crystal, symmetry, case, functional, remark, result
F2 Se2 Sr2 Zn1, "P-4m2, No. 115", -, DFT-LDA, without LO-TO splitting, highest zone-center phonon 334 cm-1
As4 Ga1 In4 Sb1, "R3m, No. 160", -, DFT (PBEsol), -, volume 28.3 Å³/atom
Rh2 Ta1, "Cmcm, No. 63", -, SevenNet-l3i5 (machine-learned potential), -, lowest optical phonon at the zone centre (negative if imaginary) 43.63 cm⁻¹
In1 N4 Sc1 Y2, "Pmmm, No. 47", at p = 10 GPa, r2SCAN meta-GGA, -, longest distance from In to its first shell of neighbours 2.406 Å; change in volume -4.930 %
Hf1 Pt2 Se8 Sn1, "P2/m, No. 10", uniaxial strain ε = +1.2% along [100], r²SCAN+D3(BJ), -, lattice constant a 6.462 Å; lattice constant b 3.751 Å; lattice constant c 11.78 Å; density 7.673 g/cm³; mean distance to the nearest neighbour 2.559 Å; shortest distance from Se to its first shell of neighbours 2.517 Å
Al3 Ge2 Ni1 Y3, "P-62m, No. 189", -, DFT-LDA, doubtful: it includes the strain energy of another functional's geometry, formation energy -0.83 eV/atom
GaInAsSb, Pmm2, -, HSE06 hybrid DFT, doubtful: it includes the strain energy of another functional's geometry, formation energy -0.28 eV/atom
Ag1 Ga2 Ti2 Zn1, "P-6m2, No. 187", at p = 12 GPa, HSE06 hybrid DFT, -, density of states within about 0.2 eV of the Fermi level 0.361 states/eV per atom
Ba1 Hf1 P1 Sb1, "Cm, No. 8", -, DFT (PBEsol), -, formation energy -0.93 eV/atom
Ag2ZnSnS4 (silver zinc tin sulfide), "Pc, No. 7", "(001) biaxial strain, ε = +0.75%", r2SCAN meta-GGA, -, "energy relative to the unstrained cell 0.660 meV/atom; mean in-plane stress, positive in tension 0.613 GPa"
Al2 Hf1 Mn3, "P4/mmm, No. 123", -, rMS-RPBEl, -, density of states within about 0.2 eV of the Fermi level 0.680 states/eV per atom; spin polarisation near the Fermi level -29.11 %; largest spin moment on one atom 3.142 μB
HgZn2S3, Imm2, -, DFT-LDA, -, formation energy -0.69 eV/atom